Calculations on NaTlO (space group Pnma) with DFT-r2SCAN yield a density of 7.16 g/cm³, an energy above competing phases of 28 meV/atom and a cohesive energy of 3.05 eV/atom.
Calculations on RbBaNiH6 (space group F-43m) with DFT-r2SCAN yield a density of 3.77 g/cm³, an energy above competing phases of 27 meV/atom, a cohesive energy of 2.75 eV/atom and a states at Fermi level of 0.20 per eV per atom.
With DFT-r2SCAN, we obtain for ordered VGa0.5Al2.5 (space group P-4m2) a density of 4.43 g/cm³, an energy above competing phases of 0 meV/atom, a cohesive energy of 4.09 eV/atom and a states at Fermi level of 0.18 per eV per atom.
Calculations on YRuH3 (space group Cmcm) with DFT-r2SCAN yield a density of 6.39 g/cm³, an energy above competing phases of 17 meV/atom, a cohesive energy of 4.04 eV/atom and a states at Fermi level of 0.33 per eV per atom.
Calculations on LiBe2F5 (space group P21) with r2SCAN+rVV10 yield a density of 2.35 g/cm³ and a cohesive energy of 5.12 eV/atom.
With r2SCAN+rVV10, we obtain for SiSeS (space group I4122) a density of 3.19 g/cm³, an energy above competing phases of 29 meV/atom and a cohesive energy of 4.13 eV/atom. As measured, SiSeS (phase not stated) has a density of 2.67 g/cm³ (orthorhombic, shock-synthesised, X-ray density).
Calculations on ordered CsTe0.5Se1.5 (space group Cm) with r2SCAN+rVV10 yield a density of 4.50 g/cm³, an energy above competing phases of 40 meV/atom and a cohesive energy of 2.88 eV/atom.
With DFT-r2SCAN, we obtain for MgNiSn (space group F-43m) a density of 6.01 g/cm³, an energy above competing phases of 26 meV/atom, a cohesive energy of 3.46 eV/atom and a states at Fermi level of 0.50 per eV per atom.
Calculations on ordered K0.5Na0.5NbO3 (space group R3) with DFT-r2SCAN yield a density of 4.50 g/cm³, an energy above competing phases of 14 meV/atom and a cohesive energy of 5.93 eV/atom. As measured, K0.5Na0.5NbO3 (alloy, monoclinic perovskite) has a density of 4.54 g/cm³ (ceramic, X-ray density, X-ray diffraction).
Calculations on NaGa4 (space group I4/mmm) with DFT-r2SCAN yield a density of 5.12 g/cm³, an energy above competing phases of -33 meV/atom, a cohesive energy of 2.67 eV/atom and a states at Fermi level of 0.18 per eV per atom.
With DFT-r2SCAN, we obtain for Rh3InPbSe2 (space group R-3m) a density of 9.66 g/cm³, an energy above competing phases of 11 meV/atom, a cohesive energy of 4.25 eV/atom and a states at Fermi level of 0.27 per eV per atom.
Calculations on BaCd2TlBi (space group Cmcm) (spin polarization neglected) with DFT-r2SCAN yield a density of 8.14 g/cm³, a cohesive energy of 2.12 eV/atom and a states at Fermi level of 0.317 per eV per atom.
With DFT-r2SCAN, we obtain for KSi2N3 (space group Cmc21) a density of 3.40 g/cm³, an energy above competing phases of 21 meV/atom and a cohesive energy of 5.21 eV/atom.
Calculations on Rb2LiAlF6 (space group R-3m) with DFT-r2SCAN yield a density of 3.93 g/cm³, an energy above competing phases of -23 meV/atom and a cohesive energy of 4.66 eV/atom.
With r2SCAN+rVV10, we obtain for Tl2PbSe2 (space group P-3m1) a density of 8.29 g/cm³, an energy above competing phases of 11 meV/atom and a cohesive energy of 3.16 eV/atom.
With r2SCAN+rVV10, we obtain for KPdH4 (space group Cmcm) a density of 3.14 g/cm³, a cohesive energy of 2.59 eV/atom and a states at Fermi level of 0.044 per eV per atom.